DFT results

crystal	symmetry	case	experiment	theory	remark	result
amorphous In-Ga-Zn oxide (In:Ga:Zn = 1:1:2)	-	Ga atom (bonded to 4 O; 2.55 Å from the defect) at interstitial H (charge -1; as H on metal; nearest metals Zn at 1.6 Å, In at 1.9 Å, Ga at 2.5 Å, Ga at 3.0 Å and Ga at 3.4 Å)	-	LAK on r2SCAN geometries	such values missed their lab check; a learned potential made the glass; usually not the lowest form at this charge; includes a lasting rearrangement of the glass	⁷¹Ga QCC (C_Q) -13.3 MHz
clean Si(001)-(2×1) apart from the reaction site	-	reaction F* + H* → HF(g) (recombinative desorption) at facing atoms of two dimer rows (Ge-F and Ge-H), A = 2.36 nm² per surface cell	-	RPBE//r2SCAN+rVV10	r2SCAN+rVV10 missed its lab check on barriers; a state with two lone dangling bonds may have a lower, spin-polarized form	activation barrier 1.49 eV; E_b,rev referenced to the adsorbed products 0.87 eV
Al3Ir	P6_3/mmc	unsupported (11-20) film with a thickness of 0.43 nm, made, 2-layer slab	-	PBEsol on rescaled r2SCAN geometries	not checked against measurements	excess energy with respect to bulk at 0 K 0.686 eV atom⁻¹; energy relative to bulk, normalised to the nominal surface area (T = 0 K) 1.54 J/m^2
ScN	Fm-3m	in shear on (110) along [1-10], other stresses relaxed	-	PBEsol	not checked against measurements; in r2SCAN an instability sets in before the peak	engineering shear strain γ at the ideal shear strength 28 %
Ni(CH3N(CH3)CH2CHN(CH3)CH3) adsorbed on Ni/Si-terminated NiSi(010) (axes b < a < c)	-	-	-	rev-vdW-DF2	-	net QTAIM charge on the adsorbate -0.76 e; adsorbate-induced work function change, one adsorbate per 1.16 nm² -1.72 eV
beta-silicon nitride	-	substitutional Ir impurity at the Si site, defect charge -2, electron spin 1/2, point symmetry ~C1	-	r2SCAN on HSE06 geometries	the ground state is unsure	spin population summed over all Ir atoms 0.62 electrons; spin population summed over all N atoms 0.30 electrons; spin population summed over all Si atoms 0.09 electrons
interstitial Si near the interface of HfO2/SiO2 on Si(001)	-	0.4 Å into the amorphous SiO2 from interface 2, the first interface of SiO2 with HfO2, bonded to 3 O + 1 Si at charge +2, bonded to 3 O + 1 Si at charge 0, Fermi level at the VBM of Si, against Si	-	HSE06	one site in one model; includes a wider rearrangement of the stack; not converged with the cell's size; not checked against measurements	E^f (q = +2) -0.29 eV
TiC (titanium carbide)	Fm-3m	iodine trapped by the titanium vacancy, iodine with 6 C in its first coordination shell	-	r2SCAN+rVV10 on rescaled r2SCAN geometries	not checked against measurements; the small cell strains the interstitial, raising its energy; the lone vacancy reconstructs, with host C displaced off the lattice sites	E_b of interstitial I to the vacancy (no ZPE, E_b > 0 for attraction) 6.26 eV; E_b(I–vacancy) for interstitial I (positive = bound, incl. r²SCAN ZPE) 6.28 eV
H–Si(111) (one Si–H bond per top-layer atom)	-	C atom (in C2H2F3O2; bonded to H, 2 O and C) of reacted CF3COOH (turned into C2H2F3O2 (with H from the slab, on Si)), at a coverage of 0.87/nm²	-	r2SCAN ΔSCF on r2SCAN+rVV10 geometries	other products may be lower	C 1s BE (vs. E_vac of the adsorbate-free surface, one-point calibration to experiment) 293.24 eV
m-hafnia	-	substitutional S impurity at the O site complexed with a substitutional Ti impurity at the Hf site, charge -2, spin 1, on the O site with 3 Hf at a mean 2.08 Å, about C1 symmetry, nucleus: O with 3 Hf at 2.09 to 2.21 Å and 1 Ti at 2.16 Å, 2.16 Å from the atom with the most spin	-	DD-PBE0 on HSE06 geometries	-	isotropic part of the ¹⁷O hyperfine tensor 1.13 MHz; A_dip(¹⁷O) (A∥ = A_iso + 2A_dip) -1.47 MHz; quadrupolar coupling constant χ of oxygen-17 0.30 MHz; local spin population from Voronoi analysis 0.049 electrons
P-4m2 phase of Si3Ge with vanadium substituted for 2.08% of its silicon atoms (7.5×10²⁰ dopants per cm³)	-	ordered alloy, periodic neutral dopants, site beside 2 Si and 2 Ge, undoped r2SCAN lattice, site symmetry mm2, no SOC	-	LAK on r2SCAN geometries	not checked against measurements; another form is close in energy, and other methods may prefer it	ΔE_V on doping (host-core aligned) -0.158 eV; spectral weight retained by the valence band edge 81 %; vanadium character of the valence band edge 13 %; exchange splitting of the valence band maximum (minority minus majority spin) 0.124 eV; CBM shift upon doping, with host-core alignment 0.056 eV; CBM spectral weight 84 %
step HCl* → Cl* + H* on the Si-terminated TaSi2(10-12) surface with a Cl precoverage of 5.2 nm⁻²	-	in-plane cell area 1.53 nm²	-	rev-vdW-DF2	this method missed its lab check on clean surfaces' barriers	energy barrier for the surface reaction from the adsorbed initial state 0.32 eV; reverse activation energy relative to the separately adsorbed products 1.48 eV; ΔE_TS relative to the clean surface (gas-phase reference for both) 0.12 eV
a-In–Ga–Zn–O with cation ratio In:Ga:Zn = 3:2:1	-	O atom (bonded to 1 In, 1 Ga and 1 Zn; 3.46 Å from the defect) at interstitial H (charge -1; as H on metal; nearest metals Ga at 1.5 Å, In at 2.3 Å, Ga at 3.4 Å, Ga at 3.7 Å and Zn at 3.8 Å)	-	LAK on r2SCAN geometries	such values missed their lab check; a learned potential made the glass; usually not the lowest form at this charge; includes a lasting rearrangement of the glass	oxygen-17 quadrupolar coupling C_Q 5.69 MHz
CH3CH(CH3)OH(ads) on CO-precovered Mo(110) with a CO areal density of 10.7 × 10^14 cm⁻²	-	in-plane cell area 1.12 nm²	-	rev-vdW-DF2	this method missed its lab check on clean surfaces; it binds differently on the clean surface	coverage-induced change in adsorption energy from the clean surface (positive if weaker) 0.78 eV
Fe3(CO)9S2(cr)	-	molecular crystal in the P-1 structure, primitive cell of 2 formula units	-	r2SCAN+rVV10//rev-vdW-DF2	the same calculation in rev-vdW-DF2 missed its lab check on differences between like compounds; melting and decomposition are ignored; a very soft mode may overstate the entropy and pressure	log10 of the vapor pressure in Pa at 0 °C -4.4; log10 of the vapor pressure in Pa at 25 °C -2.5; log10 of the vapor pressure in Pa at 50 °C -0.9; log10 of the vapor pressure in Pa at 100 °C 1.7; sublimation point at 1 Torr 382 K
amorphous In-Ga-Zn oxide (In:Ga:Zn = 3:1:1)	-	In atom (with a share of the trapped electrons; neighbours O at 2.09, 2.15 and 2.17 Å; nearest metal Zn at 2.60 Å; 4.52 Å from the defect) at interstitial H (charge -1; as a hydroxyl; nearest metals Zn at 2.4 Å, In at 2.6 Å, Ga at 2.6 Å, In at 2.7 Å and In at 2.9 Å)	-	HSE06 ΔSCF on r2SCAN geometries	not checked against measurements; a learned potential made the glass; metals trap two of the electrons, and in HSE06 such forms are almost never as stable as charge +1; includes a lasting rearrangement of the glass; without the cell's charged background, about 0.2 eV higher per unit of positive charge	In 3d XPS binding energy shift vs. the mean over In atoms in the defect-free film -0.30 eV
Al(NH2)2(NH3)–NHAl(NH2)2(NH3) + H2O (aqueous Al–N cleavage, AlN cluster model)	-	pure-water hydrolysis, 3 explicit water molecules added	-	LC-ωPBE-D3(BJ)/SMD//B3LYP-D4	this method missed its lab check; the change with temperature is unreliable; the metal has fewer neighbors than in many solids, so may react far more easily than its film; the metal may hold too few waters; ωB97M-V's barriers on metals are below measured ones; forms with a further bridge, which can be much lower, were left out	log10 of the Eyring rate constant per bond (s⁻¹) in pure water at 80 °C 7.6; log10 of the Eyring rate constant per bond (s⁻¹) in pure water at 160 °C 8.7
W (tungsten)	Im-3m	(523) face, miscut from (211), without reconstruction	W (Im-3m): work function = 4.54 eV (clean, bulk)	PBEsol	not checked against measurements	E_vac − E_F 4.5 eV
pristine Co(0001)	-	C atom (bonded to H and 2 C, and to 3 Co of the surface) of intact adsorbed Pt(MeCp)Me3, at a coverage of 1.19/nm²	-	r2SCAN on r2SCAN+rVV10 geometries	at best metastable, as a reacted form is lower	Q_Bader of C (ground state) -0.25 e; q_Bader(C) with the core hole (hole charge included) -1.20 e; adsorbate Bader electron gain in the core-hole state (overstates charge transfer) 0.79
the reaction HCOOH* → HCOO* + H* on Ru(0001) precovered with 1.3 (Cp) per nm²	-	1.59 nm² cell	-	RPBE//rev-vdW-DF2	not checked against measurements	reaction energy with each species adsorbed separately -1.00 eV
bare (0001)-oriented slab of hexagonal La2O3	-	surface O atom (bonded to 4 La; 1.0 Å below the adsorbate-free surface's top heavy atom) beside reacted acetylacetone (enol) (split into C5H7O2 (on La) and H (on O)), at a coverage of 0.83/nm²	-	r2SCAN ΔSCF on r2SCAN+rVV10 geometries	its lab check passed, but had no case like this; the substrate's O line converged slowly; other products may be lower; a little less sure, as it converged slowly	oxygen 1s core-electron binding energy shift (ΔCEBE) from the same level in the substrate -0.14 eV; ΔBE_final(O 1s) vs. substrate peak 0.13 eV
sublimation 1/2 Dy2(C7H11O4)6(s) → DyC21H33O12(g) (C7H11O4 has SMILES CCOC(=O)C=C([O-])OCC)	-	molecular crystal in the P-1 structure, primitive cell of 2 formula units	-	r2SCAN+rVV10//rev-vdW-DF2	the same calculation in rev-vdW-DF2 missed its lab check on differences between like compounds; a free molecule wasn't fully relaxed	energy of sublimation in the static-lattice approximation 222.2 kJ/mol; heat of sublimation at 298 K (approximated as static energy − 2RT) 217.3 kJ/mol
Pt(111)/amorphous Al2O3/Pt(111) stack	-	model's 3 O atoms bonded to two Al in the amorphous Al2O3 in a stack	-	PBEsol on r2SCAN geometries	atoms' shifts narrowly missed their lab check; one small model of the interface; the shift's zero is unsure by a few tenths of an eV	average initial-state O 1s chemical shift referenced to the mean peak position in amorphous Al2O3 between 3 and 5.5 Å from the metal -0.98 eV; lowest O 1s binding energy shift in the initial-state approximation, relative to the average binding energy in amorphous Al2O3 at 3–5.5 Å from the metal -1.03 eV; maximum O 1s initial-state CLS with respect to the average line position 3–5.5 Å from the metal in a-Al2O3 -0.91 eV
post-reaction complex for the gas-phase ligand metathesis MoH2Cl3 + AlH3 → MoH3Cl2 + AlH2Cl	-	doublet spin state	-	ωB97X-D3(BJ) (ωB97X-V for some structures)	-	S − ΣS(free reactants) at 298 K, 1 bar -154.9 J/(mol K)
ZrCl4···HN(CH3)2 reactant complex on the gas-phase protonolysis pathway to Zr(N(CH3)2)Cl3 + HCl	-	spin multiplicity 1	-	PW6B95-D3(BJ)//ωB97X-D3(BJ)	not checked against measurements	enthalpy minus the summed enthalpies of the isolated reactants, all at 298 K -101.4 kJ/mol
wurtzite gallium nitride	-	substitutional Ca impurity at the Ga site complexed with a substitutional S impurity at the N site, charge 0, C3v symmetry, local vibrational mode: the 2nd highest of 2, mainly a stretch of Ga-S, degenerate, in a phonon gap	-	r2SCAN	its lab check passed, but had no case like this	Δω_harm (³²S → ³⁴S, defect S atom) -8.8 1/cm
(001)-oriented monoclinic HfO2 between (001)-oriented Ti3AlC electrodes	-	Al atom (bonded to 1 O at 1.86 Å and 6 Ti at 2.73 to 3.18 Å; 2.8 Å from the defect's centre; in the electrode's outer plane) at Si on Ti's site (in the electrode's outer plane) in a stack	-	LAK ΔSCF on r2SCAN geometries	atoms' shifts narrowly missed their lab check; one small model of the interface; atoms move off their sites; the stack's own moments are left out; the frozen core made Al's shifts 12% off in test molecules	Al 2p core-level shift relative to the same atom in the defect-free structure 0.82 eV
Mg3CdTe4	P-43m	substitutional Cu impurity at the Mg site, ordered alloy, chemical potentials referenced to the elemental phases	-	rev-vdW-DF2 with HSE06 band edges	not checked against measurements	defect formation energy E^f for a mid-gap Fermi level 2.11 eV; stable charge state q at midgap E_F -1 e
reaction Ir(MeCp)(chd)* → Ir(chd)* + (MeCp)* on Ir(211) precovered with 7.7 O per nm²	-	1.82 nm² cell, chd: 1,3-cyclohexadiene	-	harmonic transition-state theory on RPBE//rev-vdW-DF2	may be too fast, as any rise to the separated fragments isn't counted	log10 γ (reaction probability per gas-phase collision with the surface, no blocking by the layer, 300 °C) -17.1
O/Cl:Ge(100)-(2×1) (one Cl on every dimer atom, 0.8 O nm⁻²)	-	surface area of 1.28 nm² per cell	-	r2SCAN+rVV10	a rebuilt layer, which a real surface needn't reach	mean Bader charge per added oxygen atom bonded to 2 Ge -1.24 e; mean O-Ge bond length for added oxygen bonded to 2 Ge 1.777 Å
interstitial O near the interface of SiO2 on 4H-SiC(1-100)	-	0.1 Å into the amorphous SiO2 from interface 2, bonded to 1 C + 2 Si at charge +2, bonded to 2 Si at charge -2	-	HSE06	one site in one model; one charge is only metastable; its rebonding leaves an atom further out short of a bond; its depth differs with its charge; this method missed its lab check	(0/-1) charge transition level above the VBM of 4H-SiC 3.42 eV; ε(0/-1) relative to the conduction band minimum of 4H-SiC, measured downward -0.28 eV; 0/-1 trap level above the valence band edge of amorphous SiO2 5.91 eV; energy from the 0/-1 transition level up to the amorphous SiO2 CBM 1.56 eV
wurtzite zinc oxide	-	substitutional Sn impurity at the Zn site complexed with H in an interstitial position, μ_tot(q = +2) = 1 μB, μ_tot(q = +1) = 0 μB	-	HISS	one charge is never the lowest (negative U); the pair isn't bound at some charges; from an extrapolated curve; such barriers missed their lab check, and real ones can be far lower	classical barrier to electron trapping by the defect in charge state +2, from configuration-coordinate curves 0.31 eV